Within r2SCAN ΔSCF on HSE06 geometries, a Si atom (bonded to 1 H at 1.49 Å and 3 Si at 2.31 to 2.33 Å; bonded to the added H; 2.1 Å into the Si from the interface) at a Si vacancy with added H (charge 0; spin moment 1 μB; 3.0 Å into the Si from the interface) in a stack of (001)Si/SiO2 structure (model no. 3) (remark: atoms' shifts narrowly missed their lab check; one small model of the interface; the mean of any spin-split line; atoms move off their sites; the frozen core made Si's shifts 12% too large in test molecules) is found to have a Si 2p core-level shift relative to the same atom in the defect-free structure of -0.02 eV.
B substituting for Si complexed with S substituting for O (B_Si–S_O) in alpha-quartz SiO2 (P3221, #154) (charge +2, spin 1/2, about C1 symmetry) was studied in PBEsol on HSE06 geometries, where its total boron spin population equals 0.00 electrons, its total oxygen spin population equals 0.32 electrons, its total sulfur spin population equals 0.67 electrons and its total silicon spin population equals 0.01 electrons.
C on Si's site near Si on Hf's site in tetragonal Hf2Si (I4/mcm, #140) was studied in LAK + defect scattering theory (remark: not checked against measurements), where its direction-averaged residual resistivity per atomic percent in the dilute limit equals 42.8 μΩ cm per at.%.
Within r2SCAN-D4//ωB97X-D3(BJ), the gas-phase dissociative ionization e⁻ + Zr(OMe)4(NCMe) → Zr(OMe)4 + MeCN⁺ + 2 e⁻ (NCMe: acetonitrile) (remark: not checked against measurements) is found to have a thermochemical onset at 0 K of 11.99 eV.